Simulation summary

With LAK on r²SCAN geometries, we obtain for an In atom (bonded to 4 O; 3.48 Å from the defect) at an O vacancy holding two H (charge +2; as one H on metal and a hydroxyl; the missing O was bonded to 4 In; nearest metals In at 1.9 Å, In at 2.4 Å, In at 2.5 Å, In at 2.9 Å and Zn at 3.5 Å) in amorphous In-Zn oxide (In:Zn = 2:1) (remark: such values missed their lab check, which had only other elements; a learned potential made the glass) a quadrupole coupling C_Q of ¹¹⁵In of 360 MHz.

With harmonic transition-state theory on r²SCAN+rVV10//rev-vdW-DF2, we obtain for the dissociation of Ru(acac)3* into Ru(acac)2* and acac* on Ru(0001) with 13.2 preadsorbed Al atoms per nm² (1.59 nm² cell, acac: acetylacetonate) (remark: the same calculation in rev-vdW-DF2 missed its lab check on clean surfaces' barriers; the surface itself rearranges; the search may have missed a lower arrangement of the layer; DFT didn't follow the whole path; may be too fast, as any rise to the separated fragments isn't counted) a log10 of the forward rate constant in s⁻¹ (200 °C) of 8.9, a log10 of the forward rate constant in s⁻¹ (300 °C) of 9.7, a log10 of the forward rate constant in s⁻¹ (400 °C) of 10.3 and a log10 of the reaction probability per collision from the gas (300 °C) of 0.0.

Calculations on Sn adatom on θ-TaN(0001) with 1 ML NH at the next N sites with RPBE (remark: the same calculation in r2SCAN+rVV10 missed its lab check on barriers; an idealized termination) yield a hopping diffusion barrier in the easiest direction of 0.383 eV.

With r²SCAN molecular dynamics, we obtain for the recoil ejection of Zr from the surface of fluorinated monoclinic ZrO2(001), with 7.5 bridging F per nm² (kick along the outward normal to the Zr atom, which has 4 Zr-O and 2 Zr-F bonds to the surface and lies 1.14 Å below the highest atom, 1.07 nm² cell at 0 K, one trajectory after a recoil of 13.94 eV, the departing fragment being the kicked atoms with any ligands that hung on them, less any that have broken away) a force pulling the departing fragment back (at 9.81 fs) of 6.29 eV/Å, a force pulling the departing fragment back (at 21.28 fs) of 4.84 eV/Å, a force pulling the departing fragment back (at 34.53 fs) of 4.74 eV/Å, a force pulling the departing fragment back (at 47.63 fs) of 3.53 eV/Å, a force pulling the departing fragment back (at 68.25 fs) of 5.28 eV/Å and a force pulling the departing fragment back (at 98.56 fs) of 1.17 eV/Å.

With DD-r²SCAN, we obtain for an aluminum-on-indium substitution next to a molybdenum-on-indium substitution (Al_In–Mo_In) in cubic diindium trioxide (in its lowest form at each charge) (remark: not checked against measurements) a relaxation volume (charge +2, Fermi level at the valence band top) of -11.7 Å³ and a relaxation volume (charge +2, Fermi level at the conduction band bottom) of -0.3 Å³.

Calculations on a surface Si atom (bonded to 4 Ni and Si, and to Cl of the adsorbate; level with the adsorbate-free surface's top heavy atom) beside intact adsorbed AlMeCl2 on NiSi(010) (clean surface, Pnma indexing, b = shortest axis) (coverage 0.89 per nm²) with r²SCAN ΔSCF on r²SCAN+rVV10 geometries (remark: its lab check passed, but had no case like this; the thin slab distorts; the surface is metastable, as it has a lower form; at best metastable, as a reacted form is lower) yield a core-level Si 2p3/2 binding energy (from the Fermi level, calibrated to one measured line) of 99.94 eV, a core-level Si 2p3/2 binding-energy shift (relative to the substrate's own line) of 0.37 eV, an initial-state part of the Si 2p3/2 shift (relative to the substrate's own line) of 0.34 eV and a final-state (screening) part of the Si 2p3/2 shift (relative to the substrate's own line) of 0.03 eV.

With ωB97M-V/SMD//B3LYP-D4, we obtain for the aqueous cleavage of the Si-O bond of Si(NH2)2(OH)-OSiH3 (a cluster model of silicon oxynitride) by HF with H3PO4 (3 further explicit waters, etchant at 1 mol/L, its parts already together, associative path) (remark: this method missed its lab check) a Gibbs energy of the reactant complex relative to the separated reactants (25 °C) of -0.9 kJ/mol, a Gibbs energy of the first intermediate relative to the separated reactants (adduct, 25 °C) of -49.0 kJ/mol, a Gibbs energy of the second transition state relative to the separated reactants (H transfer, 25 °C) of -45.8 kJ/mol, a Gibbs energy of the second intermediate relative to the separated reactants (adduct, 25 °C) of -81.2 kJ/mol, a Gibbs energy of the third transition state relative to the separated reactants (Si-O forms, 25 °C) of -41.6 kJ/mol and a Gibbs energy of the third intermediate relative to the separated reactants (adduct, 25 °C) of -75.7 kJ/mol.

Calculations on a 4-atom In cluster on Pt(111) (lowest form found, unreacted with the surface) with DFT-PBEsol (remark: the same calculation in r2SCAN+rVV10 missed its lab check) yield a binding energy per atom against isolated adatoms (positive if bound) of -0.10 eV, an energy to detach one atom as an isolated adatom of -0.18 eV, a binding energy per atom against free atoms (positive if bound) of 3.95 eV and an energy to split into adsorbed clusters of 2 and 2 atoms of -0.20 eV.

With hybrid DFT (HSE06), we obtain for a sulfur-on-nitrogen substitution next to a missing boron atom (S_N–v_B) in cubic boron nitride (charge +1, spin 1/2, about Cs symmetry, nucleus: B with 4 N at 1.54 to 1.56 Å, 1.54 Å from the atom with the most spin, mean of 2 alike) (remark: may be spin-contaminated; in a test radical the isotropic part was over 25% off the all-electron value) an isotropic ¹¹B hyperfine coupling a of -18.3 MHz and an axial ¹¹B hyperfine coupling b (A∥ = a + 2b) of 2.89 MHz.

With rev-vdW-DF2, we obtain for an ordered monolayer of the carboxylic acid C7H5F9O2 (R-COOH → RCOO* + ½ H2, R = 1H,1H,2H,2H-perfluorohexyl) on bare TiN(100) (3.74 molecules per nm², 2 per cell) a number of gauche bonds in the tails of 0 per cell, a mean number of bonds to the surface of 2 per molecule and a mean bond length from the molecule's O to the surface's Ti of 2.08 Å.

Calculations on a Zn atom (bonded to 4 O; 3.92 Å from the defect) at interstitial H (charge -1; as H on metal; nearest metals Zn at 1.6 Å, Zn at 1.7 Å, Zn at 2.9 Å, Zn at 3.1 Å and Ga at 3.2 Å) in amorphous Ga-Zn oxide (Ga:Zn = 1:2) with DFT (r2SCAN) (remark: such values missed their lab check; a learned potential made the glass; usually not the lowest form at this charge) yield a quadrupole coupling C_Q of ⁶⁷Zn of 19.3 MHz and a field-gradient asymmetry η of 0.80.

Calculations on a Zn atom (bonded to 5 O; to 4 O without the defect; 1.55 Å from the defect) at an O vacancy with one H 3.7 Å away (charge +1; as H on metal; the missing O was bonded to 3 In and 1 Zn; the metals nearest to the vacant site are Zn at 1.6 Å, In at 2.1 Å, In at 2.6 Å, Zn at 3.0 Å and In at 3.0 Å) in amorphous In-Ga-Zn oxide (In:Ga:Zn = 5:1:3) with LAK on r²SCAN geometries (remark: such values missed their lab check; a learned potential made the glass; the sign means little, as η is near 1) yield a quadrupole coupling C_Q of ⁶⁷Zn of -7.0 MHz.

Calculations on the product-side complex on the gas-phase ligand-exchange pathway from Al(C2H5)F2 + Zn(C2H5)2 to Al(C2H5)2F + Zn(C2H5)F (singlet) with ωB97X-D3(BJ) yield a Al-F distance (bond that the reaction breaks) of 1.81 Å, a Al-F Mayer bond order (bond that the reaction breaks) of 0.57, a Zn-C distance (bond that the reaction breaks) of 4.17 Å, a Zn-C Mayer bond order (bond that the reaction breaks) of 0.00, a Al-C distance (bond that the reaction forms) of 1.95 Å and a Al-C Mayer bond order (bond that the reaction forms) of 1.04.

With r²SCAN+rVV10, we obtain for a gain peak (mostly the antisymmetric deformation of CH3 bonded to N; the lower in wavenumber of 2 such) in the infrared difference spectrum (after less before, reacting groups only, field normal to the surface, 20 cm-1 line width) of the step C-H* + Hf(NMe2)4 → C-Hf(NMe2)3* + HNMe2 on diamond (111) face with all top-layer carbon atoms singly terminated by hydrogen (0.9 nm² cell) (remark: the product may have lower forms) a harmonic wavenumber of 1462 cm-1.

With ωB97M-V/SMD//B3LYP-D4, we obtain for the Si–O bond-breaking reaction of the SiO2 model cluster Si(OH)F2-OSi(OH)3 with HF and HCl in water (3 further explicit waters, etchant at 1 mol/L, its parts already together, associative path) (remark: this method missed its lab check) an electronic energy of the reactant complex relative to the separated reactants of -56.7 kJ/mol, an electronic energy of the first transition state relative to the separated reactants (Si-F forms) of -37.5 kJ/mol, an electronic energy of the first intermediate relative to the separated reactants (adduct) of -67.4 kJ/mol, an electronic energy of the second transition state relative to the separated reactants (H transfer) of -53.5 kJ/mol, an electronic energy of the second intermediate relative to the separated reactants (adduct) of -54.6 kJ/mol and an electronic energy of the third transition state relative to the separated reactants (Si-O breaks) of -51.8 kJ/mol.

Calculations on Ruddlesden-Popper Sr4Sn3O10 (stress-free, space group P21/c, the ideal Ruddlesden-Popper cell's axes a ≤ b, single domain at 0 K and fixed strain) with DFT (LDA) (remark: not checked against measurements; the Ruddlesden-Popper cell can't hold tilts that may lower it) yield a permittivity between fields of ±1 MV/cm (along b) of 16.6, a polarization induced by 1 MV/cm (along b) of 1.39 μC/cm² and an energy density stored at 1 MV/cm (along b) of 0.69 J/cm³.